Computed values

SrSnO3 (space group R-3, No. 148), -3% [0001] uniaxial strain, lateral dimensions fixed by rigid-ion Morse (force field) → E_strain 6.622 meV per atom, stress along the uniaxial loading direction (positive for tension) -4.884 GPa
zinc-blende ZnTe by LDA → computed smallest direct gap 1.379 eV [expt.: band gap = 2.26 eV (298 K)]